Simulation summary

Calculations on a TlBiS2 (0001)/Na2S (111) stack with r2SCAN+rVV10 yield an interfacial work of separation of 0.32 J/m^2, a shortest nearest-neighbour distance across the interface of 2.74 Å and an interfacial dipole energy of 1.16 eV. Calculations on a film of V6C5 (0001) on MnTiO3 (0001) with r2SCAN+rVV10 with HSE06 band edges (remark: this method failed a lab check: a barrier's change between two metals on one substrate) yield a Schottky barrier to the conduction band of 2.32 eV and a Schottky barrier to the valence band of 1.03 eV. With hybrid DFT (HSE06), we obtain for TiN(001)/InP(001) heterojunction with O replacing P at the interface (1.43×10¹⁴ cm⁻²) (remark: a nearly equal site gives another shift; this method puts another site lower; a lone dopant may differ; an idealized interface; the same calculation in r2SCAN failed its lab check on Si and Ge) an energy change on moving the impurity from the main interface site to the P site in the bulk of InP of 1.60 eV, a relative energy (substituting for P in atomic layer 3 of InP, vs. main interface site) of 0.83 eV and a total energy with the impurity replacing P in the first atomic layer of InP minus that with it at the main interface site of -0.08 eV. With r2SCAN+rVV10 with HSE06 band edges, we obtain for a film of YSi (001) on MgAl2O4 (110) (remark: this method failed a lab check: a barrier's change between two metals on one substrate) a Schottky barrier to the conduction band of 2.37 eV and a Schottky barrier to the valence band of 4.90 eV.